Computed values

| crystal | symmetry | theory | remark | maximum zone-center phonon frequency (no LO-TO splitting) [cm⁻¹] |
|---|---|---|---|---|
| PdIn | Pm-3m | r²SCAN | without LO-TO splitting | 140 |
| MgScIrNi | #216 | vdW-DF-cx | without LO-TO splitting | 331 |
| Nb2RuNi | #123 | PET-OMat-S (machine-learned potential) | without LO-TO splitting | 245 |
| V4W | #87 | PBEsol | without LO-TO splitting | 266 |